mBEEF run on triclinic Au2ClF3 (P-1) (remark: doubtful: it includes the strain energy of another functional's geometry) finished: energy relative to the C2 ordering with 50% unlike pairs = -58.28 meV per atom
SevenNet-0 (machine-learned potential) run on monoclinic ordered Sn0.5Ge0.125Si0.375 (Cm) finished: K0 = 50 GPa
PET-OMAD-S (machine-learned potential) run on Ag2Au6GeSb (C2) (remark: without LO-TO splitting) finished: ω_max(Γ) = 148 cm^-1
PET-OMat-S (machine-learned potential) run on orthorhombic Hf7AlC2N2 (Pmm2), at 4 GPa finished: volume per atom = 15 Å³/atom
r²SCAN run on Hf5MnRh4 (P4/mmm) finished: enthalpy of formation = -0.7 eV per atom
TPSS run on monoclinic RaN2 (C2/c), -0.75% biaxial strain in the (010) plane finished: DOS within ~0.2 eV of EF = 0.575 states/eV per atom
HSE06 run on CuTi2Te4 (C2/m) finished: enthalpy of formation = -0.7 eV per atom
MACE-MPA-0 (machine-learned potential) run on Ta3Nb2Ni (Cmmm) finished: volume per atom = 17 Å³/atom
r²SCAN run on B20 PtAl (P213), -1.6% uniaxial strain along [001] finished: mass density = 12.78 g/cc, average nearest-neighbor distance = 2.572 Å, shortest Pt–neighbor distance in the first coordination shell = 2.572 Å, d_max from Pt to its first coordination shell = 2.621 Å, average transverse strain = 0.513 % [experiment: unstrained PtAl (P213): density = 12.8 g/cm³ (X-ray)]
PBEsol run on stannite Cu2HgGeS4 (I-42m), +2% biaxial strain in the (100) plane finished: E_strained − E_unstrained = 3.557 meV per atom, direction-averaged in-plane stress σip (positive for tension) = 1.496 GPa
r²SCAN run on Rh3Al (Pmmn), on the lattice of Cu3Al finished: average nearest-neighbor distance = 2.549 Å, mean distance d_avg of the 12 nearest atoms from the Rh site = 2.575 Å
PBEsol run on orthorhombic Fe4CoNi2 (Fmm2) (remark: without LO-TO splitting) finished: ω_max(Γ) = 322 cm^-1
r²SCAN run on monoclinic Mg3Al2P4 (C2/c), at 3 GPa finished: median photon energy of the optical transitions = 4.969 eV
MACE-MPA-0 (machine-learned potential) run on trigonal CdHgZnSe3 (P3m1) (remark: without LO-TO splitting) finished: ω_max(Γ) = 201 cm^-1
PBEsol run on tetragonal VNi2Ga (P4/mmm) finished: frequency of the lowest Γ-point optical mode (negative values denote imaginary frequencies) = 153.1 cm^-1
r²SCAN run on monoclinic TiGeO4 (Cm) finished: a-axis lattice constant = 11.89 Å, b = 3.669 Å, unit cell dimension c = 6.543 Å, mass density = 4.474 g/cc, average nearest-neighbor distance = 1.821 Å, conventional unit-cell parameter β = 106.4 °